First-principles data

| Crystal | Symmetry | Case | Theory | Remark | Result |
|---|---|---|---|---|---|
| gaseous Mo(NtBu)2(OH) | - | name: bis(tert-butylimido)(hydroxo)molybdenum | binary-encounter-Bethe (BEB) theory on Hartree-Fock orbitals with an ωB97M-V threshold | not checked against measurements; Hartree-Fock's electronic state may differ from DFT's | peak electron-impact TICS 30.3 Å²; incident electron energy at maximum ionization cross section 78 eV |
| gaseous MoOCl | - | name: chlorooxomolybdenum | PBE0-D3(BJ)//ωB97X-D3(BJ) | not checked against measurements; a ground state's spin is unsure | adiabatic electron affinity 1.29 eV; vertical electron detachment energy of the anion 1.33 eV |
| GeH<sub>4</sub> on hydroxylated bixbyite Y<sub>2</sub>O<sub>3</sub>(111) with 3.1 bridging OH per nm² | - | coverage 0.52 per nm², intact | r2SCAN+rVV10 | - | surface deformation energy 0.00 eV; adsorbate preparation energy 0.00 eV; interaction energy between the deformed adsorbate and the deformed surface -0.41 eV; non-local dispersion part of the adsorption energy -0.20 eV; ΔZPE_ads 0.04 eV; ω<sub>max</sub> of the adsorbate (harmonic) 2172 1/cm |
| amorphous In-Ga-Zn oxide (In:Ga:Zn = 5:1:6) | - | O atom (bonded to 1 In and 3 Zn; 3.46 Å from the defect) at an O vacancy (charge 0; the missing O was bonded to 2 In and 2 Zn; nearest metals In at 1.4 Å, Zn at 2.2 Å, Zn at 2.6 Å, Zn at 2.6 Å and In at 2.7 Å) | HSE06 on r2SCAN geometries | such values missed their lab check; a learned potential made the glass | ¹⁷O quadrupole coupling constant (C_Q) -1.24 MHz |
| IrF<sub>3</sub> adsorbed on the Ir(111) surface | - | - | detailed balance with unit sticking on RPBE//rev-vdW-DF2 | the same calculation in rev-vdW-DF2 missed its lab check on binding energies | log10(k<sub>d</sub>/s⁻¹) for desorption at 200 °C -12.7; log10(k<sub>d</sub>/s⁻¹) for desorption at 300 °C -7.3; log10(k<sub>d</sub>/s⁻¹) for desorption at 400 °C -3.6 |
| N on O's site in amorphous In-Zn oxide (In:Zn = 1:3) | - | at an O site originally bonded to In at 2.08 Å, In at 2.11 Å, Zn at 2.15 Å, In at 2.35 Å | DFT-HSE06 | a learned potential made the glass; not checked against measurements, and a related check on crystals missed; the RPA puts such levels lower in energy; one site in one model | E<sub>c</sub> − ε(1−/1+) -0.08 eV |
| Te-substitutional W in freestanding ML 2H-WTe<sub>2</sub> | - | - | rev-vdW-DF2 | not checked against measurements | formation energy when neutral (from bcc W and solid Te) 4.53 eV |
| non-crystalline SiO<sub>2</sub> with 4.1 surface OH groups per square nanometer | - | reaction O-H* + HfCp(NMe2)3 → O-Hf(C5H5)(NMe2)2* + HNMe2 (HfCp(NMe2)3 = (cyclopentadienyl)tris(dimethylamido)hafnium) at a full inhibitor layer of butyl(dimethylamino)dimethylsilane (bound by SiMe2(nBu)(NMe2) + H* → SiC6H15* + C2H7N; 2.1 per nm²), 1.45 nm² cell, gas at 10 Pa | transition-state theory on HSE06-D3(BJ)//r2SCAN+rVV10 | not checked against measurements; a spectator ligand has slipped on or left its metal; an unconfirmed saddle; one patch of a glass that a learned potential made; the slab has a lower form; with estimated vibrations | log10 of the reverse rate constant in s⁻¹ at 250 °C 12.8 |
| non-crystalline InGaZnO<sub>4</sub> carrying 6.9 OH per nm² of surface | - | N atom (bonded to 2 C and Hf, and to Ga of the surface) of intact adsorbed Hf(NMe2)4, coverage 0.86 per nm² | r2SCAN ΔSCF on r2SCAN+rVV10 geometries | not checked against measurements; one small patch, and a learned potential made the glass; the surface is metastable, as it has a lower form | N 1s BE shift from N attached to 2 C and one Hf in TDMAHf vapor 0.44 eV; initial-state component of the N 1s XPS chemical shift with respect to N bonded to 2 C and Hf in gaseous tetrakis(dimethylamido)hafnium 1.36 eV; part of the N 1s core-level shift arising from screening of the core hole, referenced to N bonded to 2 C and Hf in tetrakis(dimethylamino)hafnium vapor -0.92 eV |
| amorphous ternary oxide containing gallium and zinc in a mole ratio of 2 to 1 | - | Ga atom (bonded to 5 O; to 4 O without the defect; 2.21 Å from the defect) at an O vacancy holding one H (charge -1; as H on metal; the missing O was bonded to 2 Ga and 1 Zn; nearest metals Ga at 1.4 Å, Zn at 1.5 Å, Ga at 2.1 Å, Zn at 3.1 Å and Ga at 3.3 Å) | DFT-r2SCAN | not checked against measurements; a learned potential made the glass; metals trap two of the electrons, and in HSE06 such forms are almost never as stable as charge +1; without the cell's charged background, about 0.2 eV higher per unit of positive charge; with the core hole its sign may differ | Ga 1s binding energy shift in the initial-state approximation, relative to the Ga mean in the pristine film -0.28 eV; Ga 1s binding energy shift in the initial-state approximation, relative to the same atom without the defect -0.11 eV |
| decomposition of surface-bound MoOF to surface-bound MoO and fluorine adatom on Mo(111) | - | - | optB88-vdW//rev-vdW-DF2 | the same calculation in rev-vdW-DF2 missed its lab check | intrinsic activation energy of the surface step, from the adsorbed reactant 0.40 eV |
| CF2 adsorbed on fluorinated β-Ga2O3(010), with 2.9 terminal F and 8.7 bridging F per nm² | - | coverage 0.73 per nm², intact | r2SCAN+rVV10 | not checked against measurements; the surface is metastable, as it has a lower form; a bond of the surface opens | electronic adsorption energy ΔE<sub>ads</sub>, exothermic negative -1.88 eV |
| an O vacancy near the interface of amorphous Al2O3 on bixbyite In2O3(001) | - | 2.5 Å into the bixbyite In2O3 from interface 2, total charge +1, reaction: H in the O vacancy → the vacancy + H on a nearby anion | HSE06 + transition-state theory with a kT/h prefactor | one path at one site in one model; the products have a lower arrangement; not checked against measurements | log10(k<sub>reverse</sub> [s⁻¹]) at 125 °C, incl. ZPE 5.6; log10(k<sub>reverse</sub> [s⁻¹]) at 400 °C, incl. ZPE 8.8 |
| amorphous In-Ga-Zn oxide (In:Ga:Zn = 5:1:3) | - | In atom (with a share of the trapped electrons; neighbours O at 2.07, 2.18, 2.29 and 2.46 Å; nearest metal In at 2.87 Å; 3.53 Å from the defect) at interstitial H (charge -1; as a hydroxyl; nearest metals Zn at 2.6 Å, In at 2.8 Å, In at 2.9 Å, In at 3.1 Å and In at 3.1 Å) | HSE06 ΔSCF on r2SCAN geometries | not checked against measurements; a learned potential made the glass; metals trap two of the electrons, and in HSE06 such forms are almost never as stable as charge +1; includes a lasting rearrangement of the glass; without the cell's charged background, about 0.2 eV higher per unit of positive charge | In 3d core-level binding energy shift relative to the In average in the defect-free film -0.14 eV |
| wurtzite AlN with Sr on 25% of the cation sites and Zr on 25% of the cation sites | - | stress-free, one quasi-random Al24Sr12Zr12N48 cell | r2SCAN+rVV10 | - | ECN of N 2.9; mean bond length of nitrogen atoms 1.966 angstrom |
| one N atom replacing one O atom in amorphous In-Ga-Zn oxide (In:Ga:Zn atomic ratio 4:1:1) | - | mean over sites | DFT-r2SCAN | a learned potential made the glass; not checked against measurements, and a related check on crystals missed; a single hole may be bound too weakly | effective U of the defect 0.32 eV |
| Sn-doped t-HfO<sub>2</sub> (P42/nmc) with 3.12% cation substitution and 1.56% of O sites vacant, the vacancies left uncompensated | - | stress-free, one quasi-random Hf31SnO63 cell | r2SCAN+rVV10 | - | calculated density 10.446 g/cm³ |
| tungsten disilicide (WSi<sub>2</sub>) | I4/mmm | freestanding (110) thin film (t = 0.68 nm), 3 atomic layers, with 5.6 F atoms/nm² adsorbed in an ordered layer on the top face | DFT-r2SCAN | magnetic here, unlike the bulk, perhaps spuriously | electronic density of states D(E<sub>F</sub>) per atom of the conducting material 0.460 states/(eV atom) |
| HfO2 | Pca21 | C on O's site next to a vacancy of O, charge -1, spin 1/2, on the O site with 3 Hf at a mean 2.10 Å and the O site with 4 Hf at a mean 2.18 Å, about C1 symmetry, nucleus: Hf with 6 O at 2.09 to 2.29 Å and 1 C at 2.13 Å, 6.33 Å from the atom with the most spin | r2SCAN on HSE06 geometries | hardly checked against measurements for such a metal; this charge is never the stable one; the electron may be partly the host's own; the orbital term is left out, and may be large; the isotropic part lacks core polarization | isotropic hyperfine coupling constant of ¹⁷⁷Hf 46.8 MHz; ¹⁷⁷Hf dipolar HFC A<sub>dip</sub> (A∥ = A<sub>iso</sub> + 2A_dip) 1.55 MHz |
| defect complex V_O + 2 H near the heterointerface of an amorphous Al<sub>2</sub>O<sub>3</sub> film on amorphous InGaZn<sub>4</sub>O<sub>7</sub> | - | 6.4 Å into the amorphous InGaZn4O7 from interface 1 | DFT-r2SCAN | one site in one model; a metastable level in HSE06; the glass itself may hold the carrier; the passivant doesn't stay bonded at the defect; a nearby site is lower; a lower state of another sort isn't counted; includes a wider rearrangement of the stack; the same calculation in HSE06 missed its lab check | (+3/+2) charge transition level above the VBM of amorphous InGaZn<sub>4</sub>O<sub>7</sub> 0.44 eV |
| gas-phase dissociative ionization e⁻ + GaH3(NMe3) → GaH3 + NMe3⁺ + 2 e⁻ | - | - | CCSD(T)//ωB97X-D3(BJ) | not checked against measurements | 0 K thermochemical threshold energy 8.97 eV |
| diffusion of the Al vacancy along the coincidence interface of NiAl(110) with bcc Ta(110) | - | matched at 2:3 surface cells, rotated by 0°, Ta strained by 0.1% and 0.1% | DFT-PBEsol | the same calculation in r2SCAN missed its lab check; an idealized interface | migration barrier E<sub>m</sub>, [001] direction 1.70 eV; migration barrier E<sub>m</sub>, [1-10] direction 2.04 eV; excess migration barrier over bulk for the easiest direction -0.20 eV; migration barrier in the easiest direction minus the bulk's, plus the segregation energy -0.47 eV |
| dissociation of adsorbed SiH<sub>2</sub>Cl into SiHCl* and H* on Si-terminated NbSi<sub>2</sub>(10-12) | - | - | RPBE//rev-vdW-DF2 | - | intrinsic activation energy of the surface step, from the adsorbed reactant 0.05 eV |
| non-crystalline In–Ga–Zn oxide with [In]:[Ga]:[Zn] = 2:1:1 | - | O atom (bonded to 1 In, 1 Ga and 1 Zn; 2.96 Å from the defect) at an O vacancy holding one H (charge +1; as H on metal; the missing O was bonded to 2 In and 2 Zn; nearest metals Zn at 2.0 Å, In at 2.2 Å, In at 2.2 Å, Zn at 2.5 Å and Zn at 3.5 Å) | DFT-r2SCAN | not checked against measurements; a learned potential made the glass; without the cell's charged background, about 0.2 eV higher per unit of positive charge; with the core hole its sign may differ | O 1s binding energy shift in the initial-state approximation, relative to the O mean in the pristine film -0.17 eV; O 1s binding energy shift in the initial-state approximation, relative to the same atom without the defect 0.22 eV |
| wurtzite AlN | P63mc | Ta migration by the interstitial mechanism, path: the lowest for long-range travel within one plane, charge +2 | DFT-r2SCAN | the supercell may bias an open shell's anisotropy; not checked against measurements | lowest eigenvalue of the saddle-point elastic dipole tensor relative to the orientation-averaged ground state (positive for lattice expansion) -7.7 eV; middle principal value of the elastic dipole difference between the transition state and the orientational average of the ground state, positive for expansion -1.3 eV; largest principal value of the saddle-point elastic dipole tensor relative to the orientationally averaged ground-state dipole tensor (positive for lattice expansion) 7.3 eV |
| gaseous GeClI3⁺ | - | doublet, cation of: chlorotriiodogermane | ωB97X-D3(BJ) | - | minimum Hirshfeld spin population on any I atom -0.01; highest I Hirshfeld spin population 0.50 |
| the reaction CH3OH* → CH3O* + H* on Ni(111) | - | - | rev-vdW-DF2 | not checked against measurements | ΔE<sub>r</sub> (each adsorbed species calculated separately) -0.59 eV |
| wurtzite-structure AlN with 12.5% cation-site occupancy by hafnium and 4.17% charge-compensating metal-site vacancies | - | stress-free, one quasi-random Al40Hf6N48 cell | DFT-HSE06 | not checked against measurements | a lattice parameter 3.183 angstrom; c 4.952 angstrom |
| amorphous SiO2 with one OH group to six Si (modelled as Si36O75H6) | - | reaction Si-O + HF → Si-F + H-O of one molecule with one Si-O bond, at one 1.62 Å bond picked as typical, with the attacked Si bonded to 4 O, and the leaving O to 2 Si at an angle of 131° to the bond, in the product | r2SCAN+rVV10 | the glass is a bond-switching model; the attacked bond doesn't fully break | atoms-in-molecules (AIM) charge on the Si undergoing attack 3.28 e; net atomic charge of the leaving O from Bader analysis -1.53 e; Bader charge of the molecule-derived F -0.86 e; partial charge (Bader) on the transferred H 0.69 e |
| adsorbed B<sub>2</sub>H<sub>6</sub> on clean CoSi<sub>2</sub>(111) with a Si–Co–Si triple layer as the outermost layer | - | coverage 0.91 per nm², reacted: split into B2H5 (on Co and Si) and H (on Co), 1 B-H bond opened | vdW-DF2 | not checked against measurements; other products may be lower | reactive adsorption energy from the gas (negative if exothermic) 0.10 eV |
| Ge-doped GaN (P63mc, 1.39% of Ga sites substituted, 6.1×10²⁰ cm⁻³) | - | periodic array of neutral dopants, at the undoped r2SCAN lattice, no spin-orbit coupling | TASK on r2SCAN geometries | the same calculation in HSE06 missed its lab check | optical effective mass for E ∥ c (pure host, rigid bands, equal electron count) 0.333 m₀; rigid-band optical mass m*<sub>opt</sub> perpendicular to c of the undoped crystal at matched electron density 0.379 m₀ |
| polar orthorhombic HfO<sub>2</sub> (space group 29) with cation-site La at 6.25% and compensating O vacancies on 1.56% of the O sublattice | - | (111) film at -3% biaxial strain, one quasi-random Hf30La2O63 cell, single domain, axis 1 the long one and 3 along the polarization as counted from fluorite | DFT-PBEsol | not checked against measurements | elastic constant C<sub>11</sub> 396 GPa; elastic constant C<sub>22</sub> 380 GPa; elastic constant C<sub>33</sub> 385 GPa; elastic constant C<sub>23</sub> 137 GPa; elastic constant C<sub>13</sub> 142 GPa; elastic constant C<sub>12</sub> 168 GPa |